Computed values

Compound  Space group  System  Theory  Remark  Cell volume per atom [A^3/atom]
Sr$_4$Hf$_4$O$_{11}$  Amm2  -  MACE-MPA-0 (machine-learned potential)  -  14.7
Sc$_4$SnBiTe$_2$  P2/m  -  HSE  -  25.8
WAs  Pnma  +2% biaxial strain in the (001) plane  CHGNet 0.3.0 (machine-learned potential)  -  17.0
CBrN  Pmmn  (010)-plane biaxial strain: +0.8%  PET-OMat-S+D3(BJ) (machine-learned potential)  -  22.3
IrCo$_3$  Pm-3m  -  LDA  doubtful  10.9
Ta$_4$RhFe$_3$  P4/mmm  -  r2SCAN+rVV10  -  14.7
TaCo$_4$Al$_3$  P4/mmm  -  r²SCAN  -  11.9
Sn$_2$TiSSe$_5$  P3m1  -  LDA  -  22.9
Ti$_5$Mo$_4$  P-3m1  (10-10)-plane biaxial strain: -1.2%  HSE03  -  15.8
RePdO$_4$  P2$_1$/c  -  r²SCAN  -  11.1
YBa$_2$Ag$_3$O$_6$  P4/mmm  -  r2SCAN-L  -  17.2
RhCo$_6$Pt  P4/mmm  (100)-plane biaxial strain: -1.5%  GGA-PBEsol  -  11.5